{"compound": "sphalerite-type ZnO with Co occupying 16.7% of the cation sublattice", "system": "stress-free, one quasi-random Zn40Co8O48 cell", "method": "HSE06 on r2SCAN+rVV10 geometries", "remark": "this method missed its lab check; an electronic state is unsure; a structure has almost no gap, so the k-mesh may be too coarse", "calculated energy band gap (counting any defect levels) [eV]": 1.91}
{"compound": "(Al, P) co-doped monoclinic HfO₂ (P21/c) with 6.25% Al and 6.25% P on the cation sites", "system": "stress-free, one quasi-random Hf28Al2P2O64 cell", "method": "r2SCAN", "remark": "not checked against measurements", "calculated energy band gap (counting any defect levels) [eV]": 4.58}
{"compound": "antipolar orthorhombic (Pbca) Hf0.5Zr0.5O2 with Mg on 3.12% of the cation sites and compensating vacancies on 1.56% of the O sites", "system": "clamped to the polar phase's (001) plane at +1% biaxial strain, in its own lowest orientation, one quasi-random Zr16Hf15MgO63 cell", "method": "r2SCAN", "remark": "not checked against measurements", "calculated energy band gap (counting any defect levels) [eV]": 4.36}
{"compound": "antipolar orthorhombic Pbca HfO₂ with cation fractions of 9.38% scandium and 9.38% phosphorus", "system": "stress-free, one quasi-random Hf26Sc3P3O64 cell", "method": "PBEsol", "remark": "not checked against measurements", "calculated energy band gap (counting any defect levels) [eV]": 3.74}
{"compound": "C-doped BaTiO₃ perovskite (1 C replacing Ti per 8 f.u.)", "system": "stress-free, space group R3m", "method": "DD-PBE0 on r2SCAN+rVV10 geometries", "remark": "not checked against measurements; functionals give different forms of the perovskite cell", "calculated energy band gap [eV]": 4.12}
{"compound": "(Ca, Hf) co-doped layered hexagonal AlN with 8.33% Ca and 8.33% Hf on the cation sites, layers held flat", "system": "clamped to the wurtzite phase's (0001) plane at -3% biaxial strain, one quasi-random Al40Ca4Hf4N48 cell", "method": "HSE06 on r2SCAN+rVV10 geometries", "remark": "this method missed its lab check", "calculated energy band gap (counting any defect levels) [eV]": 3.63}
{"compound": "monoclinic Hf₀.₅Zr₀.₅O₂ of space group P21/c doped with Y at a 12.5% cation-site fraction and F at a 6.25% anion-site fraction", "system": "stress-free, one quasi-random Hf14Zr14Y4O60F4 cell", "method": "HSE06 on r2SCAN+rVV10 geometries", "remark": "not checked against measurements", "calculated energy band gap (counting any defect levels) [eV]": 5.56}
{"compound": "polar orthorhombic HfO₂ (space group 29) with cation-site La at 6.25% and compensating O vacancies on 1.56% of the O sublattice", "system": "(111) film at +2% biaxial strain, one quasi-random Hf30La2O63 cell, lowest unconstrained path found for polarization reversal in 32 formula units", "method": "HSE06 on r2SCAN+rVV10 geometries", "calculated energy band gap (at the transition state) [eV]": 5.01}
{"compound": "layered hexagonal polymorph of Al₀.₇₅Sc₀.₂₅N (kept unbuckled) containing 4.17% hafnium in its cation sublattice and 4.17% carbon in its anion sublattice", "system": "stress-free, one quasi-random Al34Sc12Hf2C2N46 cell", "method": "HSE06 on r2SCAN+rVV10 geometries", "remark": "this method missed its lab check", "calculated energy band gap (counting any defect levels) [eV]": 2.53}
{"compound": "Be and Si co-doped wurtzite AlN (16.7% and 16.7% of cation sites, respectively)", "system": "stress-free, one quasi-random Al32Be8Si8N48 cell", "method": "HSE06 on r2SCAN+rVV10 geometries", "remark": "this method missed its lab check", "calculated energy band gap (counting any defect levels) [eV]": 5.20}
{"compound": "ZrO₂ (Pca2₁) doped with Sn at 6.25% of the cation sublattice", "system": "(001) film at +2% biaxial strain, one quasi-random Zr30Sn2O64 cell, uniform polarization reversal with the polar and spacer layers swapping roles", "method": "HSE06 on r2SCAN+rVV10 geometries", "calculated energy band gap (at the transition state) [eV]": 5.42}
{"compound": "(Ca, W) co-doped monoclinic HfO₂ (P21/c) with 3.12% Ca and 3.12% W on the cation sites", "system": "stress-free, one quasi-random Hf30CaWO64 cell", "method": "HSE06", "remark": "not checked against measurements", "calculated energy band gap (counting any defect levels) [eV]": 3.77}
{"compound": "(Mg, W) co-doped monoclinic Hf₀.₅Zr₀.₅O₂ (P21/c) with 6.25% Mg and 6.25% W on the cation sites", "system": "stress-free, one quasi-random Hf14Zr14Mg2W2O64 cell", "method": "HSE06", "remark": "not checked against measurements", "calculated energy band gap (counting any defect levels) [eV]": 3.99}
{"compound": "(Zn, W) co-doped monoclinic Hf₀.₅Zr₀.₅O₂ (P21/c) with 3.12% Zn and 3.12% W on the cation sites", "system": "stress-free, one quasi-random Hf15Zr15ZnWO64 cell", "method": "HSE06 on r2SCAN+rVV10 geometries", "remark": "not checked against measurements", "calculated energy band gap (counting any defect levels) [eV]": 3.74}
{"compound": "yttrium- and phosphorus-codoped HfO₂, space group Pbcn (No. 60), cation-site fractions 3.12% Y and 3.12% P", "system": "stress-free, one quasi-random Hf30YPO64 cell", "method": "HSE06 on r2SCAN+rVV10 geometries", "remark": "not checked against measurements", "calculated energy band gap (counting any defect levels) [eV]": 6.21}
{"compound": "wurtzite GaN with Zn on 37.5% of the cation sites and Mo on 12.5% of the cation sites", "system": "stress-free, one quasi-random Ga24Zn18Mo6N48 cell, uniform polarization reversal through the layered hexagonal structure", "method": "r2SCAN+rVV10", "remark": "a structure wasn't relaxed in its final electronic state; a structure has almost no gap, so the k-mesh may be too coarse; an electronic state is unsure", "calculated energy band gap (at the transition state) [eV]": 0.19}